Computed values

Compound & Space group & System & Method & Remark & Result \\
\hline
BeCdO2 & I-42d & N substituting for O, 12.5% N & optB86b-vdW & - & net spin moment of the cell 1 μB; largest spin moment on one atom 0.450 μB \\
LiPdH & P4/mmm, #123 & - & r2SCAN & - & formation energy -0.40 eV/atom \\
Mg$_{4}$ZrNb$_{3}$N$_{8}$ & R$\bar{3}$m, #166 & - & PBEsol & - & density of states within about 0.4 eV of the Fermi level 0.273 states/eV per atom \\
ordered Sc$_{0.25}$Al$_{0.75}$N & P$\bar{4}$3m, #215 & - & PET-OMat-S (machine-learned potential) & - & elastic Debye temperature 741.5 K \\
Zn$_{3}$STe$_{2}$ & Imm2, #44 & (0 1 0) slab, 12.4 Å thick film & HISS & - & calculated smallest direct gap 2.666 eV \\
Mn$_{3}$Co$_{2}$ & - & (001) film, ~9 Å slab cut parallel to {11-21} of the hexagonal parent structure, with Fe occupying the outermost Co sites & PBEsol & doubtful & density of states within about 0.2 eV of the Fermi level 1.295 states/eV per atom; spin polarisation near the Fermi level 0.43 %; largest spin moment on one atom 2.836 μB \\
BaCo2S3 & Cmcm & Se substituting for S (4-fold site), 1 in 12 & HSE06 & doubtful: it includes the strain energy of another functional's geometry & substitution energy -1.55 eV \\
Pt$_{4}$S$_{2}$Se$_{3}$Te$_{3}$ & Cm, #8 & sheet, 1 layer thick & N12 & doubtful & ionization energy 3.97 eV \\
Si$_{3}$CSn$_{2}$ & Cm, #8 & (0 1 0) slab, 5.8 Å thick film & HSE06 & doubtful: it includes the strain energy of another functional's geometry & surface energy 1.15 J/m2 \\
PtAu3 & Pmm2 & Ni substituting for Au (site 1 of 3), 1 in 24 & HSE06 & - & substitution energy 0.55 eV \\
Cd$_{2}$SPo & I$\bar{4}$2d, #122 & (1 1 0) slab, 6.7 Å thick film & HSEsol & doubtful: it includes the strain energy of another functional's geometry & surface energy 0.33 J/m2 \\
Sc$_{3}$AsTe & P2$_{1}$/m, #11 & (1 0 0) slab, 6.4 Å thick film & PBEsol & - & surface energy 1.06 J/m2 \\
Li2TeCl6 & P-31m & sheet, 1 layer & HSE06+D3 & - & ionization energy 7.88 eV \\
Ti$_{3}$Co$_{4}$Zn & R$\bar{3}$m, #166 & Hf substitutional on Ti (Hf$_\text{Ti}$) (14-fold site), 1 in every 12 substituted & r²SCAN+rVV10 & doubtful: it includes the strain energy of another functional's geometry & substitution energy 0.23 eV \\
Sc$_{6}$MnAs$_{2}$ & - & (10-10) film, ~12 Å thick, indexed on the ordered crystal's axes, outermost Sc replaced by Ti & r2SCAN & - & work function 3.62 eV \\
Co3Sn2S2 & R-3m & neutral Sn vacancy (6-fold site), 28-atom cell, from the pure elements & WC & doubtful: it includes the strain energy of another functional's geometry & formation energy 2.11 eV \\
alpha-GeTe & R3m, #160 & Ru substitutional on Ge (Ru$_\text{Ge}$), 1 in every 16 substituted & PBEsol+DMFT & - & largest lasting moment of a d shell in the paramagnet 0.000 μB; largest instantaneous moment of a d shell 1.256 μB \\
WPtCu & P4/nmm, #129 & neutral Cu on the W site (Cu$_\text{W}$), 54-atom supercell, referenced to the pure elements & PET-MAD-S 1.6 (machine-learned potential) & - & formation energy 0.32 eV \\
Ag$_{2}$PdF$_{4}$ & P2$_{1}$/c, #14 & (0 1 0) slab, 4.4 Å thick film & LDA & doubtful: it includes the strain energy of another functional's geometry & surface energy 0.47 J/m2 \\
Au$_{3}$In$_{2}$Bi$_{2}$ & C2/m, #12 & (1 1 0) slab, 12.2 Å thick film & HSE06 & - & density of states within about 0.2 eV of the Fermi level 0.341 states/eV per atom \\
Hf$_{3}$Rh$_{2}$CuGaAl$_{2}$ & Amm2, #38 & - & PET-OMAD-S (machine-learned potential) & - & volume 16.2 Å³/atom \\
Co2AgAl3 & P4/mmm & neutral Al-on-Co antisite, 24-atom cell & PBEsol & - & density of states within about 0.4 eV of the Fermi level 0.426 states/eV per atom; spin polarisation near the Fermi level 4.94 %; net spin moment of the cell 2.013 μB; largest spin moment on one atom 0.432 μB \\
MgHg$_{3}$SeTe$_{3}$ & R3m, #160 & (11$\bar{2}$0) slab, 6.8 Å thick film & HISS & - & calculated band gap 1.94 eV \\
AuAg$_{5}$ & P$\bar{6}$2m, #189 & (10$\bar{1}$0) slab, 8.6 Å thick film & PBEsol & - & surface energy 1.17 J/m2 \\
BaHOI & Pnma & Y substituting for Ba, 1 in 8 & r²SCAN+D3(BJ)-ATM & - & substitution energy 1.77 eV \\
V$_{2}$Ru & - & (0001) film, roughly 13 Å in thickness, corresponding to a {111} face of the cubic parent & vdW-DF3-opt2 & - & density of states within about 0.2 eV of the Fermi level 0.944 states/eV per atom \\
Ta$_{3}$TiC$_{3}$Si & Cm, #8 & (0 1 0) slab, 7.6 Å thick film & PBEsol & - & work function 3.82 eV \\
YPt$_{2}$Al & P6$_{3}$/mmc, #194 & (10$\bar{1}$0) slab, 3.7 Å thick film & PET-OMAD-S (machine-learned potential) & - & surface energy 1.93 J/m2 \\
Sc4Ru3In & P4/mmm & - & HSE06 & - & density of states within about 0.4 eV of the Fermi level 0.413 states/eV per atom \\
VInSbF6 & P3 & neutral F vacancy (2-fold site), 27-atom cell, from the pure elements & r2SCAN & doubtful: it includes the strain energy of another functional's geometry & formation energy 4.26 eV \\
KTlSe$_{2}$ & I4/mcm, #140 & neutral K-site vacancy (V$_\text{K}$), 32-atom supercell, referenced to the pure elements & PBEsol & - & formation energy 3.11 eV \\
CrTiWN$_{3}$ & P3m1, #156 & neutral Cr on the W site (Cr$_\text{W}$), supercell of 24 atoms & r2SCAN & doubtful & mean outward shift of the defect site's first shell of neighbours -0.030 Å; largest shift of a host atom 0.109 Å \\